DFT results

hexagonal NbB2 (P6/mmm), Os interstitial (Os_i) by PBEsol on r2SCAN geometries (remark: not checked against measurements; it pushes an atom of B off its site) → Os defect formation energy (reference: elemental bulk Os) 7.76 eV
an extra Co atom in hydrogenated amorphous carbon (a-C:H) with 36% H, charge -1, Fermi level at mid-gap, mean over cells' lowest sites by DD-PBE0 on r2SCAN geometries (remark: not checked against measurements; the glass is a bond-switching model; the glass settled further in some cells; an electronic state is unsure) → solution energy relative to a free Co atom -0.87 eV
RuO2 (P42/mnm), P trapped at a vacancy of O, P next to 3 O, host Ru displaced off the lattice sites, including the vacancy's formation, P taken from PH3 with release of H2, removed O referred to the pure element by RPBE on rescaled r2SCAN geometries (remark: not checked against measurements; run without spin, though r2SCAN would give the crystal moments) → solution energy without ZPE correction 1.86 eV, zero-point-corrected dissolution energy (zero-point term from r²SCAN) 1.74 eV
cubic Al2Pt (Fm-3m), Ir-for-Pt substitution (IrPt) by optB86b-vdW on r2SCAN geometries (remark: not checked against measurements) → heat of solution of iridium (references: bulk Ir and bulk Pt) 0.56 eV
an extra Cr atom in hydrogenated amorphous silicon nitride (SiN:H) with 20% H, charge +1, Fermi level at mid-gap, mean over cells' lowest sites by DD-PBE0 on r2SCAN geometries (remark: not checked against measurements; the glass is a bond-switching model; the guest binds to a flaw of the glass in some cells) → solution energy relative to a free Cr atom -1.76 eV
orthorhombic ZrSi2 (Cmcm), Bi-for-Zr substitution (BiZr), element-rich limits at μ_i = μ_i(pure element) or where a vacancy formation energy reaches zero, other compounds neglected by DFT-r2SCAN (remark: not checked against measurements) → dissolution energy of Bi from bulk Bi (Zr-rich) 5.49 eV, dissolution energy of Bi from bulk Bi (Si-rich) 3.90 eV
tetragonal Al3Ru2 (I4/mmm), Mg-for-Al substitution (MgAl), most stable of the symmetry-inequivalent sites by RPBE on r2SCAN geometries (remark: not checked against measurements) → heat of solution of magnesium (references: bulk Mg and bulk Al) 1.33 eV
cubic WN (Pm-3m), B bound to the N vacancy, B uptake from B2H6 with H2 evolution, at a site bordered by 6 W, counting the cost of creating the vacancy by moving one N to its elemental phase by PBEsol on rescaled r2SCAN geometries (remark: not checked against measurements; a site further from the vacancy may bind it more) → solution energy without ZPE correction 3.06 eV, zero-point-corrected dissolution energy (zero-point term from r²SCAN) 2.77 eV